Simulation summary

Compound & Space group & Case & Theory & Remark & Result \\
\hline
In2BSbAs2 & Imm2 & -2.25% biaxial strain in the (001) plane, other dimensions held & GGA-PBEsol & doubtful & energy difference ΔE with respect to the unstrained lattice 12.18 meV atom⁻¹ \\
wurtzite MgSe & - & - & WC & without LO-TO splitting & ω$_{max}$(Γ) 290 cm⁻¹ \\
Co$_{3}$Cu$_{3}$Sn$_{2}$ & R$\bar{3}$m & - & GGA-PBEsol & doubtful: it includes the strain energy of another functional's geometry & ΔE$_{f}$ 0.10 eV atom⁻¹ \\
HfNbGe4 & F222 & - & PET-MAD-S 1.6 (machine-learned potential) & - & Hill-averaged shear modulus G$_{H}$ 92.56 GPa; Hill-averaged Young's modulus 222.4 GPa; Poisson's ratio (Hill) 0.201; longitudinal wave velocity of the polycrystalline aggregate 5.168 km s⁻¹; aggregate shear-wave velocity V$_{S}$ 3.160 km s⁻¹; Debye temperature from elastic constants 405.8 K \\